gallium monoarsenide, As interstitial (Asᵢ), charge 0, spin 1/2, about Cs symmetry, nucleus: As with 3 Ga at 2.35 to 2.73 Å and 1 As at 2.38 Å, part of the defect and with the most spin; PBEsol on HSE06 geometries; quadrupole coupling eQVzz/h of ⁷⁵As: -138 MHz; net spin on the atom (in its Voronoi cell): 0.339 electrons